1. polar Pca2₁ phase of Hf0.5Zr0.5O2 with 3.12 cat.% Mg and compensating vacancies on 1.56% of O sites, 0% biaxial strain relative to the polar phase's (001) plane, lowest-energy orientation for this phase, one Zr16Hf15MgO63 SQS cell: DFT-PBEsol (remark: not checked against measurements) energy referenced to the polar Pca21 film 0.0 meV per formula unit
2. orthorhombic Hf0.5Zr0.5O2 (space group Pbca, antipolar), +1% biaxial strain relative to the polar phase's (111) plane, lowest-energy orientation for this phase, one Hf16Zr16O64 SQS cell: DFT-r2SCAN (remark: not checked against measurements) energy referenced to the polar Pca21 film -7.3 meV per formula unit
3. Ce-alloyed polar Pca2₁ ZrO2 with Ce on 6.25% of cation sites, +3% biaxial strain relative to the polar phase's (111) plane, lowest-energy orientation for this phase, one Zr30Ce2O64 SQS cell: DFT (LDA) (remark: not checked against measurements) energy referenced to the polar Pca21 film 0.0 meV per formula unit
4. Ce-doped m-Hf0.5Zr0.5O2 (P21/c), 6.25 cat% Ce, +2% biaxial strain relative to the polar phase's (001) plane, lowest-energy orientation for this phase, one Hf15Zr15Ce2O64 SQS cell: r2SCAN+rVV10 (remark: not checked against measurements) energy referenced to the polar Pca21 film -55.8 meV per formula unit